{"formula": "atomic I adlayer on Si-terminated Mo₃Si(110)", "case": "supercell area of 1.35 nm²", "xc": "rev-vdW-DF2", "remark": "lies above a mixture of thinner and denser layers in rev-vdW-DF2", "work function for an areal density of 2.2 adsorbates per nm² [eV]": 4.96, "Δq_Bader per adsorbate (mean, negative for electron gain) at 2.2 nm⁻² [e]": -0.35, "work function for an areal density of 3.0 adsorbates per nm² [eV]": 4.97, "Δq_Bader per adsorbate (mean, negative for electron gain) at 3.0 nm⁻² [e]": -0.35, "work function for an areal density of 3.7 adsorbates per nm² [eV]": 4.93, "Δq_Bader per adsorbate (mean, negative for electron gain) at 3.7 nm⁻² [e]": -0.34}
{"formula": "CH₃C* on Co(0001)", "case": "supercell area of 0.85 nm²", "xc": "rev-vdW-DF2", "work function for an areal density of 5.9 adsorbates per nm² [eV]": 3.80, "Δq_Bader per adsorbate (mean, negative for electron gain) at 5.9 nm⁻² [e]": -0.42, "work function for an areal density of 7.1 adsorbates per nm² [eV]": 3.67, "Δq_Bader per adsorbate (mean, negative for electron gain) at 7.1 nm⁻² [e]": -0.43, "work function for an areal density of 8.2 adsorbates per nm² [eV]": 3.56, "Δq_Bader per adsorbate (mean, negative for electron gain) at 8.2 nm⁻² [e]": -0.42}
{"formula": "1,3-cyclohexadiene on Rh(211)", "case": "1.07 nm² cell, chd: 1,3-cyclohexadiene", "xc": "rev-vdW-DF2", "work function for an areal density of 0.9 adsorbates per nm² [eV]": 4.39, "Δq_Bader per adsorbate (mean, negative for electron gain) at 0.9 nm⁻² [e]": -0.05, "work function for an areal density of 1.9 adsorbates per nm² [eV]": 3.97, "Δq_Bader per adsorbate (mean, negative for electron gain) at 1.9 nm⁻² [e]": -0.12, "work function for an areal density of 2.8 adsorbates per nm² [eV]": 3.68, "Δq_Bader per adsorbate (mean, negative for electron gain) at 2.8 nm⁻² [e]": -0.20}
{"formula": "adlayer of vtms on Cu(111)", "case": "0.9 nm² cell, vtms: vinyltrimethylsilane, SiC5H12", "xc": "rev-vdW-DF2", "work function for an areal density of 1.1 adsorbates per nm² [eV]": 4.13, "Δq_Bader per adsorbate (mean, negative for electron gain) at 1.1 nm⁻² [e]": -0.09, "work function for an areal density of 2.2 adsorbates per nm² [eV]": 3.76, "Δq_Bader per adsorbate (mean, negative for electron gain) at 2.2 nm⁻² [e]": -0.12}